Calculations on an In atom (bonded to 5 O; 3.66 Å from the defect) at an O vacancy (charge +2; the missing O was bonded to 3 In; nearest metals In at 2.3 Å, In at 2.5 Å, In at 2.8 Å, In at 3.2 Å and In at 3.2 Å) in In-Zn-O in the amorphous phase (In:Zn at. ratio 5:1) with LAK on r²SCAN geometries (remark: such values missed their lab check, which had only other elements; a learned potential made the glass) yield a C_Q(¹¹⁵In) of 212 MHz.